Simulation summary

r²SCAN predicts that the tetragonal Ir4Cu (101) surface [I4/m] (thickness t = 6.4 Å) has a nearest-neighbor distance averaged over all atoms of 2.523 Å, a film thickness measured between the outermost atomic centers of 5.394 Å and a separation of the closest pair of atoms of 2.490 Å.
HSE predicts that the orthorhombic Sr2CeO4 (100) surface [Pbam] (thickness t = 6.1 Å) has a nearest-neighbor distance averaged over all atoms of 2.258 Å, a film thickness measured between the outermost atomic centers of 4.993 Å and a separation of the closest pair of atoms of 2.072 Å.
GGA-PBEsol gives a (101)-oriented film of CaCu4Zn4 (~11 Å thick, indexed on the ordered crystal's axes, outermost Cu replaced by Li) a nearest-neighbor distance averaged over all atoms of 2.468 Å, an out-of-plane distance between the outermost atoms of 11.33 Å and a nearest-neighbour distance from a substitution site to the rest of the slab of 2.528 Å.
r²SCAN predicts that the orthorhombic SnPtO4 (100) surface [Cmmm] (thickness t = 6.5 Å) has a nearest-neighbor distance averaged over all atoms of 1.969 Å, a film thickness measured between the outermost atomic centers of 5.856 Å and a separation of the closest pair of atoms of 1.933 Å.
HSE06+D3 gives a sheet of In4S2Se3Te [Pm] (1 layer) a nearest-neighbor distance averaged over all atoms of 2.567 Å, an out-of-plane distance between the outermost atoms of 6.856 Å, a length of lattice vector a of 3.929 Å and a unit-cell parameter b of 6.956 Å.
r²SCAN gives the hexagonal ScIrGa (10-10) surface [P-62m] (thickness t = 12.1 Å) a nearest-neighbor distance averaged over all atoms of 2.608 Å, a film thickness measured between the outermost atomic centers of 10.45 Å and a separation of the closest pair of atoms of 2.536 Å.
r²SCAN predicts that the (110) surface of MgIr2In [Fm-3m] (6.7 Å film) has a nearest-neighbor distance averaged over all atoms of 2.655 Å, a film thickness measured between the outermost atomic centers of 4.910 Å and a separation of the closest pair of atoms of 2.554 Å.
r²SCAN predicts that the tetragonal BaPt4In6 (001) surface [I-42m] (thickness t = 10.0 Å) has a nearest-neighbor distance averaged over all atoms of 2.727 Å, a film thickness measured between the outermost atomic centers of 9.196 Å and a separation of the closest pair of atoms of 2.605 Å.
r²SCAN+D3(BJ) predicts that a freestanding sheet of monoclinic CaSb2F12 [C2] (layer count 1) has a nearest-neighbor distance averaged over all atoms of 1.920 Å, an out-of-plane distance between the outermost atoms of 7.063 Å and a length of lattice vector a of 5.137 Å.
GGA-PBEsol gives a (100)-oriented film of TiRhSi (t ≈ 12 Å, outermost Ti atoms replaced with Hf) a nearest-neighbor distance averaged over all atoms of 2.441 Å, an out-of-plane distance between the outermost atoms of 11.66 Å and a nearest-neighbour distance from a substitution site to the rest of the slab of 2.642 Å.
HSE predicts that the (11-20) surface of MgLaCuP2 [P3m1] (8.2 Å film) has a nearest-neighbor distance averaged over all atoms of 2.514 Å, a film thickness measured between the outermost atomic centers of 6.204 Å and a separation of the closest pair of atoms of 2.360 Å.
GGA-PBEsol predicts that the tetragonal La2Fe2O3S2 (100) surface [I4/mmm] (thickness t = 7.9 Å) has a nearest-neighbor distance averaged over all atoms of 2.171 Å, a film thickness measured between the outermost atomic centers of 5.995 Å and a separation of the closest pair of atoms of 1.831 Å.